Calculated properties

With rev-vdW-DF2, we obtain for Ir(111) with adsorbed CF2C(O)O a net Bader charge on the adsorbate of -0.77 e, a work function change on adsorption (one adsorbate per 1.03 nm²) of 0.27 eV and a highest harmonic wavenumber of the adsorbate of 1346 cm-1.